DFT results

r2SCAN predicts that orthorhombic La3 P4 Pd4 (Immm) has a permittivity at 633 nm (ε1) of 4.2 and a permittivity at 633 nm (ε2) of 14.
r2SCAN+rVV10 shifted to the HSE06 gap gives orthorhombic Ag1 Br4 Na1 Pb1 (Imma) an onset of direct absorption at 1 per μm of 3.86 eV, a calculated onset above band gap of 0.20 eV, an onset of direct absorption at 10 per μm of 4.18 eV, a direct absorption at 589 nm of 0.00 per μm and an efficiency of an ideal solar cell 0.5 μm thick by direct absorption of 0.1 %.
r2SCAN gives tetragonal In1 Si2 Sr2 (P4/mbm) a permittivity at 633 nm (ε1) of 4.8 and a permittivity at 633 nm (ε2) of 18.
r2SCAN predicts that Sc4HfN4 (I4/m) has a calculated band gap with spin-orbit coupling of 0.00 eV.
r2SCAN predicts that SrTiIrO6 (P312) has a Curie Weiss temperature of -183 K.
r2SCAN predicts that trigonal Ge1 In1 Ir1 O6 (P-31c) has a magnetic moment of 0.0 μB/atom.
r2SCAN gives SrMgAgIn2 (Imm2) a mean Bader basin volume (Sr) of 21.5 Å³, a mean Bader basin volume (Mg) of 8.9 Å³, a mean Bader basin volume (Ag) of 32.8 Å³ and a mean Bader basin volume (In) of 34.2 Å³.
r2SCAN gives cubic Ac1 Cd1 (Pm-3m) a calculated band gap with spin-orbit coupling of 0.00 eV.